First-principles data

solid W(C11H19N2)2(NtBu)O (C11H19N2 has SMILES CC(C)(C)c1cc(C(C)(C)C)[n-]n1), molecular crystal, SG P-1, 2 f.u./primitive cell, hypothetical packing modeled on the Mo analog by PBE0-D4//rev-vdW-DF2 (remark: the same calculation in rev-vdW-DF2 missed its lab check on differences between like compounds) => static sublimation energy (no vibrations) 135.7 kJ/mol, sublimation enthalpy at 298 K (estimated as the static energy minus 2RT) 130.8 kJ/mol, D4 dispersion part of the static sublimation energy 165.7 kJ/mol
La3Rh4Ge4 in Immm, orthorhombic, r²SCAN geometry, a < b < c setting by r2SCAN + spin-orbit coupling + Boltzmann transport with a constant mean free path (remark: not checked against measurements) => transverse orbital magnetoresistance Δρ/ρ (averaged over three axes, with field times mean free path at 100 T nm) 2.1 %, transverse orbital magnetoresistance Δρ/ρ (averaged over three axes, with field times mean free path at 1000 T nm) 62 %, longitudinal orbital magnetoresistance Δρ/ρ (averaged over three axes, with field times mean free path at 100 T nm) 0.44 %, longitudinal orbital magnetoresistance Δρ/ρ (averaged over three axes, with field times mean free path at 1000 T nm) 9.6 %
PtAl in P213, cubic, rearranged defect that replaces one Al with N by r2SCAN + defect scattering theory (remark: not checked against measurements; only the initial slope, as a whole at.% may add far less; may not be converged with the cell's size; less reliable, as a host atom has left its site; spin-orbit coupling would change it) => residual resistivity in the dilute limit 192 μΩ cm per at.%
CHOH adsorbed on Ru(10-15) precovered with 1.2 chd per nm², 1.69 nm² cell, chd: 1,3-cyclohexadiene by r2SCAN+rVV10//rev-vdW-DF2 (remark: the same calculation in rev-vdW-DF2 missed its lab check on clean surfaces) => formation energy (against CH4(g), H2O(g) and H2(g)) 0.88 eV